We ran r2SCAN+rVV10 on a slab model of the tetragonal Hf<sub>0.5</sub>Zr<sub>0.5</sub>O<sub>2</sub> (112) surface (P42/nmc, free-standing, 8 cation layers) (Miller indices referred to a 3.6 × 3.6 × 5.2 Å cell, alternating Hf and Zr planes, 1 O replaced by NH per 37 Å² cell on each surface) (remark: not checked against measurements; it may have no barrier to the lower form; sensitive to the arrangement of H; only metastable) and found that its mean nearest-neighbor cation–anion distance in cation layer 1 from the face with higher E<sub>vac</sub> is 2.140 angstrom, its mean nearest-neighbor cation–anion distance in cation layer 2 from the face with higher E<sub>vac</sub> is 2.114 angstrom, its mean nearest-neighbor cation–anion distance in cation layer 3 from the face with higher E<sub>vac</sub> is 2.171 angstrom, its mean nearest-neighbor cation–anion distance in cation layer 4 from the face with higher E<sub>vac</sub> is 2.129 angstrom, its mean nearest-neighbor cation–anion distance in cation layer 5 from the face with higher E<sub>vac</sub> is 2.148 angstrom and its mean nearest-neighbor cation–anion distance in cation layer 6 from the face with higher E<sub>vac</sub> is 2.171 angstrom.
We ran r2SCAN+rVV10 on a free-standing (101) film of 3 cation layers cut from monoclinic (P21/c) HfO2 (bare) (remark: not checked against measurements; the film left that phase as it relaxed, and what it became depends on the search) and found that its mean nearest-neighbor cation–anion distance in cation layer 1 from the surface (two-face average) is 2.022 angstrom and its mean nearest-neighbor cation–anion distance in cation layer 2 from the surface (two-face average) is 2.055 angstrom.
We ran r2SCAN+rVV10 on a freestanding ZrO<sub>2</sub> membrane with (111) faces and 5 cation layers, derived from the polar oIII polymorph (Pca2_1) (polarization along c, 1 Cl⁻ adsorbed on the positive surface and 1 H⁺ on the negative surface per 46 Å² cell) (remark: not checked against measurements) and found that its mean metal–ligand bond distance ⟨d⟩ in metal layer 1 numbered from the positive polar face is 2.167 angstrom, its mean metal–ligand bond distance ⟨d⟩ in metal layer 2 numbered from the positive polar face is 2.148 angstrom, its mean metal–ligand bond distance ⟨d⟩ in metal layer 3 numbered from the positive polar face is 2.149 angstrom, its mean metal–ligand bond distance ⟨d⟩ in metal layer 4 numbered from the positive polar face is 2.147 angstrom and its mean metal–ligand bond distance ⟨d⟩ in metal layer 5 numbered from the positive polar face is 2.125 angstrom.